First-principles data

We ran HSE on a Ga dangling bond back-bonded to three N atoms near the Al2SiO5/GaN(0001) interface (0.9 Å into the GaN from interface 1, the Ga face, (0001), of GaN against Al2SiO5, total charge +1, reaction: Ga-H + H on an anion → bare Ga + H2) (remark: one path at one site in one model; not checked against measurements) and found that its reverse energy barrier is 0.18 eV. When the band of the bend of SiH bonded to three Si (2 modes per cell) at the reacting site after the step GeH4(g) → GeH3* + H* (at two bonded surface atoms (bare Si and bare Si)) on Si(110) covered with hydrogen except at the reacting site (1.3 nm² cell) is calculated with r2SCAN+rVV10 (remark: not checked against measurements; this method's intensities are noisy on Si and Ge, and weak ones by twofold or more; the product may have lower forms), the integrated IR absorption intensity per cell, polarised along the surface normal is 1.1 km/mol. When *CH3C(CH2)CHC(CH2)CH2 → *CH3C(CH)CHC(CH2)CH2 + *H over Ru(10-15) is calculated with RPBE//rev-vdW-DF2, the forward activation barrier from the adsorbed reactant is 0.78 eV. We ran HSE06-D3(BJ)//r2SCAN+rVV10 on the reaction Al(C2H5)2* + F* + C2H6(g) → Al(C2H5)3* + HF(g) at a top Al atom (originally bonded to 3 F and 3 O) on surface-fluorinated α-Al2O3(0001), 10.2 F nm⁻² (in a rebuilt form of the surface, 1.37 nm² cell) (remark: not checked against measurements; a state may be metastable; the starting site has a lower form; the surface has many rebuilt forms, and lower ones may exist) and found that its reaction energy for uptake of the ligand is 2.29 eV. When the dissociation of an isolated CF3OCHF2 molecule into CHF2OCF2 and F⁻ upon capture of a free electron (parent molecule: difluoromethyl trifluoromethyl ether) is calculated with r2SCAN-D4//ωB97X-D3(BJ) (remark: not checked against measurements), the thermochemical onset at 0 K is 2.00 eV. When the gas-phase dissociative ionization e⁻ + Hf(NMe2)2(OH)2 → Hf(NMe2)(OH)2⁺ + NMe2 + 2 e⁻ is calculated with PBE0-D3(BJ)//ωB97X-D3(BJ) (remark: not checked against measurements), the thermochemical onset at 0 K is 9.77 eV. We ran r2SCAN+rVV10 on wurtzite AlN with Ca on 8.33% of the cation sites and Zr on 8.33% of the cation sites ((0001) film at -2% biaxial strain, one quasi-random Al40Ca4Zr4N48 cell) and found that its Bader charge of Al (average) is 2.49 e, its Bader charge of Ca (average) is 1.42 e, its Bader charge of Zr (average) is 2.29 e and its Bader charge of N (average) is -2.39 e. When the first intermediate in the aqueous cleavage of the V-O bond of VO(OH)2-OVO(OH)2 (a cluster model of V2O5) by H2O2 (keeping its O-O bond) (3 further explicit waters, etchant at 1 mol/L, a path on which the metal first binds the new group; at this point: with the bond whole and a new group other than water on the metal) is calculated with ωB97M-V/SMD//B3LYP-D4, the Wiberg bond index (WBI) for the V-O bond to the departing group is 0.50, the IAO charge on the central V atom is 1.41 e and the IAO-derived partial atomic charge on the O being displaced is -0.78 e.